Simulation summary

formula & space group & functional & remark & electron effective mass m* [m₀] \\
\hline
strontium tin nitride (SrSnN2) & No. 122 & GLLB-SC & - & 0.30 \\
Ba2PbS3 & P-3m1 & r2SCAN & - & 0.40 \\
ScAl4Sb3P2 & No. 1 & r2SCAN & doubtful & 0.60 \\
Li12Sb3As & Pm-3m & r2SCAN & - & 0.37 \\
potassium thallium sulfide (KTlS) & No. 156 & r2SCAN & - & 0.30 \\
Cd3Zn2Se2Te3 & Imm2 & rev-vdW-DF2 & - & 0.05 \\
magnesium lanthanum gold phosphide (MgLaAuP2) & No. 156 & WC & - & 0.43 \\
Rb3K3TeS2Se3 & No. 146 & PBEsol & - & 0.35 \\
ScZnGaO4 & Imma & r2SCAN & - & 0.31 \\
GaAl4As2P3 & No. 119 & TM & doubtful & 0.35 \\
MgAlGaSnAs4 & No. 82 & optB86b-vdW & - & 0.05 \\
Na2InSbI3Br3 & P1 & rev-vdW-DF2 & - & 0.67 \\